[PBE+D3(BJ)] ordered In0.75Ga0.25S (space group Pm, monoclinic) (remark: doubtful): static dielectric constant κ = 9.8
[DFT (PBEsol)] TiC2O6 (space group C2, monoclinic): static dielectric constant κ = 9.5
[DFT (PBE)] MgZnO2 (space group R-3m), +1.2% uniaxial strain along [0001]: static dielectric constant κ = 19.0
[DFT (PBEsol)] LaLuO3 (space group P3m1, trigonal): static dielectric constant κ = 21.2; vs experiment: LaLuO3 (perovskite, Pnma): static permittivity = 22 (single crystal)
[DFT (PBEsol)] xenotime YPO4 (space group I4_1/amd, tetragonal), in the unit cell of LuPO4: static dielectric constant κ = 8.5; vs experiment: unstrained YPO4 (xenotime, I41/amd): static permittivity = 8.1 (natural mineral)
[DFT (PBE)] α-AlF3: static dielectric constant κ = 5.1; vs experiment: static permittivity = 6
[DFT (PBE)] OsPAs (space group Pmn2_1, orthorhombic), at 8 GPa (remark: doubtful): static dielectric constant κ = 30.3
[PBE+D3(BJ)] CrO3 (space group Ama2, orthorhombic), uniaxially strained by +0.75% along [001]: static dielectric constant κ = 6.5